Simulation summary

formula  symmetry  case  method  result
ZrReS4  P-6m2  -  LDA+SOC  density of states within about 0.2 eV of the Fermi level 0.601 states/eV per atom
Fe-Co-Ni compound Fe3Co2Ni  Cmmm  +1% biaxial strain in the (001) plane  PBE  density of states within about 0.2 eV of the Fermi level 1.055 states/eV per atom; spin polarisation near the Fermi level -73.98 %; largest spin moment on one atom 2.759 μB; energy relative to the unstrained cell 0.593 meV/atom; mean in-plane stress, positive in tension 0.430 GPa
PbSi2CGe2  P3m1  +1.6% biaxial strain in the (0001) plane, other dimensions held  LDA  density of states within about 0.2 eV of the Fermi level 0.253 states/eV per atom
Ga2InAsSb2  I-4m2  -  PBEsol  density of states within about 0.2 eV of the Fermi level 0.386 states/eV per atom
ZrWN2  P-6m2  -  PBE  density of states within about 0.2 eV of the Fermi level 0.215 states/eV per atom; mean Fermi velocity 2.774 10⁵ m/s
Ni2GeTi  Pmmn  -  r²SCAN  density of states within about 0.2 eV of the Fermi level 0.484 states/eV per atom
MgSn2Cd2S5 (magnesium tin cadmium sulfide)  Imm2  +0.8% biaxial strain in the (010) plane  LDA  density of states within about 0.2 eV of the Fermi level 0.136 states/eV per atom; energy relative to the unstrained cell 1.359 meV/atom; mean in-plane stress, positive in tension 1.297 GPa
Nb-Mo compound NbMo3  R-3m  on the lattice of WMo3  PBEsol  density of states within about 0.2 eV of the Fermi level 0.482 states/eV per atom; mean Fermi velocity 7.693 10⁵ m/s; Drude plasma energy (mean over directions) 7.812 eV; Drude plasma energy (in the basal plane) 7.703 eV; Drude plasma energy (along c) 8.028 eV; resistivity times mean free path, ρλ (mean over directions) 7.600 10⁻¹⁶ Ω m²